Calculated properties

* grain boundary diffusion of Zn in bcc Mo along the Σ5(310)[001] symmetric tilt boundary: RPBE (remark: the same calculation in r2SCAN missed its lab check) segregation energy from its most stable site in bulk Mo (negative if bound) -0.30 eV